First-principles data

Calculations on Sr3Mg2Cu2As4 (P-3m1) with r²SCAN yield a pressure coefficient of the band gap dE_g/dP of -5.6 meV/GPa, a calculated dE_g/d ln V of 0.32 eV, a calculated volume deformation potential of the minimum direct band gap of -4.93 eV and a bulk modulus −V(∂P/∂V) of 57.6 GPa.
With r²SCAN, we obtain for UEuBa2O6 (No. 14) a Ba-site V_zz of -7.84 ×10²¹ V/m², an EFG asymmetry parameter η at the Ba site of 0.05, a size of the Ba NMR quadrupolar coupling C_Q of 44.7 MHz and a max. NQR freq. (Ba) of 22.4 MHz.
Calculations on ZnCoFeTi (No. 47) with r²SCAN yield an average interband ε₂ between 800 and 2500 nm of 41.
With r2SCAN+U, we obtain for MoTiMnO6 (No. 102) an electron band mass of 1.30 m₀.
With r²SCAN, we obtain for PaNiSrS3 (No. 63) an energy offset ΔE to the next same-spin valence band of 0.00 eV.
Calculations on Sr3CaIrO6 (R-3c) with r²SCAN yield a size of the Ca NMR quadrupolar coupling C_Q of 5.69 MHz, a max. NQR freq. (Ca) of 1.22 MHz, an O-site V_zz of 9.34 ×10²¹ V/m², an EFG asymmetry parameter η at the O site of 0.10, a size of the O NMR quadrupolar coupling C_Q of 5.78 MHz and a max. NQR freq. (O) of 1.73 MHz.
With r2SCAN+U, we obtain for ZnFeF5·2H2O (No. 74) a pressure coefficient of the band gap dE_g/dP of -41.9 meV/GPa, a calculated dE_g/d ln V of 2.50 eV, a calculated volume deformation potential of the minimum direct band gap of 2.55 eV, a d ln M/d ln V of 0.01 and a bulk modulus −V(∂P/∂V) of 59.7 GPa.
With r²SCAN, we obtain for LaK2IO6 (No. 225) an average Bader charge of K of 0.86 e, an average Bader charge of La of 2.20 e, an average Bader charge of I of 3.68 e and an average Bader charge of O of -1.27 e.
Calculations on Na2CeCu2Te4 (C2/m) with HSE06 yield a calculated bandgap energy of 0.0 eV.
Calculations on K5BrCl4 (No. 166) with r2SCAN+rVV10 yield a shortest K–Cl bond length of 3.13 angstrom and a shortest K–Br bond length of 3.23 angstrom.
Calculations on AuIr3Ca2Ge4 (No. 115) with r²SCAN yield a ρλ product along the least favorable axis of 34.0 ×10⁻¹⁶ Ω m².
With HSE06, we obtain for Cs2Co3ScF12 (P-1) a largest magnitude of the magnetisation integrated over one Co-centred atomic sphere of 3.18 Bohr magnetons and a largest magnitude of the magnetisation integrated over one F-centred atomic sphere of 0.12 Bohr magnetons.